First-principles data

transition-state theory on r2SCAN+rVV10 (no better than guessing on published processes) predicts that the initial uptake of dimethylbis(methylcyclopentadienyl)hafnium after the inhibitor aniline (100 Pa; a layer with a one-molecule gap in each cell wherever it stays) on clean tungsten (110) versus OH-terminated amorphous SiO2 (4.1 OH/nm²) (precursor gas at 10 Pa) (remark: this method missed its lab check on sticking probabilities; first steps on ideal surfaces, not a film's selectivity; one patch of a glass that a learned potential made; the slab has a lower form; this approach missed its lab check on selectivity; uptake on W(110) may be too high) has a log10 of the uptake rate on W(110) over that on SiO2 (150 °C) of 0.7, a log10 of the uptake rate on W(110) over that on SiO2 (250 °C) of 1.7 and a log10 of the uptake rate on W(110) over that on SiO2 (350 °C) of 2.4.